Simulation summary

the monoclinic Hg2PoSe (110) surface (P2/m) was studied in r²SCAN+rVV10, where its surface formation energy equals 0.25 J/m2.

Within r²SCAN+U, tetragonal K2MnV2O7 (P-42_1m) is found to have a total magnetic moment per atom of 0.00 Bohr magnetons per atom.

Within r²SCAN0, orthorhombic SrMg2O3 (Immm) is found to have a ΔEf of -2.92 eV atom⁻¹.

Within Boltzmann equation in r²SCAN, CrBO3 (R-3c) (temperature: 300) (remark: without scattering by spins) is found to have a r2SCAN BTE lattice thermal conductivity at 300 K, averaged over x, y and z of 48.99 W/(m·K), a lattice thermal conductivity along the least conductive direction at 300 K (r2SCAN) of 45.5 W/(m·K) and a lattice thermal conductivity anisotropy ratio κ_max/κ_min at 300 K (BTE, r2SCAN) of 1.12.